Simulation summary

[HSE06 at r2SCAN's lattice] rhombohedral perovskite lanthanum aluminium oxide, hydrogen–hydrogen defect pair (Hᵢ–Hᵢ), charge 0, Ci symmetry, local vibrational mode: the 2nd highest of 5, a hindered rotation of H2, far from harmonic: harmonic wavenumber = 1809 cm-1
[r²SCAN] an O vacancy near the interface of orthorhombic Hf0.5Zr0.5O2(100) on amorphous Al2O3, 2.3 Å into the amorphous Al2O3 from interface 1, total charge 0, reaction: the O vacancy + H2 → 2 H on its cations (remark: one path at one site in one model; not checked against measurements): energy of the initial state relative to the neutral site alone and H2 in the gas = 0.57 eV, energy of the transition state relative to the neutral site alone and H2 in the gas = 1.39 eV, energy of the final state relative to the neutral site alone and H2 in the gas = -0.69 eV
[rev-vdW-DF2] the reaction SiH2CH3* → SiHCH3* + H* on Pt(111) (remark: this method missed its lab check; no saddle was found on the path; a reactant or product has no intact minimum; further bonds break past the saddle): energy of the proposed path's top above the adsorbed reactant = 0.00 eV
[HSE06-D3(BJ)//r2SCAN+rVV10] H-covered AlN(0001) surface, reaction N2H4(g) + H* → N2H3* + H2(g) (exchange with a surface group; the molecule's H atom bonds to the surface group's H atom, and the rest of the molecule stays on the surface) at a surface Al atom, θ(H) = 3/4 of atop sites, 1.00 nm² surface cell (remark: not checked against measurements): activation barrier (from the adsorbed state) = 0.59 eV, transition-state energy (relative to the separated reactants) = -2.87 eV
[r2SCAN+rVV10] N2 adsorbed on θ-TaN(0001), with a full layer of NH in the places of the next N, coverage 1.12 per nm², intact (remark: not checked against measurements; an idealized termination): adsorption energy (negative if bound) = -0.12 eV
[harmonic transition-state theory on r2SCAN+rVV10//rev-vdW-DF2] the reaction CH2CCN* → CH2CC* + N* on Al/Cu-terminated θ-CuAl2(101) (remark: the same calculation in rev-vdW-DF2 missed its lab check on barriers): log10 of the forward rate constant in s⁻¹ (200 °C) = 4.5, log10 of the forward rate constant in s⁻¹ (300 °C) = 5.9, log10 of the forward rate constant in s⁻¹ (400 °C) = 6.8
[rev-vdW-DF2] adsorbed Ir(CH₂CHCH₂)(CO)₃ on Ir(111) with preadsorbed O at 7.4 atoms/nm², simulation cell of 1.61 nm² in the surface plane (remark: a ligand is bound by another atom than usual; an adsorbed state may be short-lived): net Bader charge on the adsorbate = -0.17 e, work function change on adsorption = -0.65 eV, highest harmonic wavenumber of the adsorbate = 3149 cm-1
[HSE] baddeleyite-type hafnium(IV) oxide, carbon–barium defect pair (C_{O}–Ba_{Hf}), charge +1, spin 1/2, on the O site with 3 Hf at a mean 2.08 Å, about C1 symmetry, nucleus: Ba with 8 O at 2.37 to 3.33 Å, part of the defect, 3.08 Å from the atom with the most spin (remark: this charge is never the stable one; the isotropic part lacks core polarization): isotropic ¹³⁷Ba hyperfine coupling a = 11.9 MHz, axial ¹³⁷Ba hyperfine coupling b (A∥ = a + 2b) = 5.91 MHz